Computed values

Formula, Space group, Method, Mean distance from Si to its 8 nearest neighbours [Å], Mean distance from Ge to its 8 nearest neighbours [Å]
monoclinic ordered PdSi0.25Ge0.75, "Pm, No. 6", GGA-PBEsol, 2.605, 2.646